Calculated properties

DFT (r2SCAN) run on monoclinic AgHg₂InSe₄ in Cm, no. 8 finished: density = 6.78 g/cm³, energy above competing phases = 21 meV/atom, cohesive energy = 2.42 eV/atom
DFT (r2SCAN) run on cubic ordered Mg₀.₇₅Hg₀.₂₅S in P4̄3m, no. 215 finished: calculated Kane energy of the transition across the least direct gap = 8.13 eV
hybrid DFT (HSE06) run on Ti2GaAl in P4/mmm finished: calculated band gap = 0.0 eV
DFT (r2SCAN) run on monoclinic Ag₂CdSiTe₂Se₂ in C2, no. 5 finished: lattice thermal conductivity in its best direction at 300 K by the Boltzmann equation in r2SCAN = 0.66 W/(m K)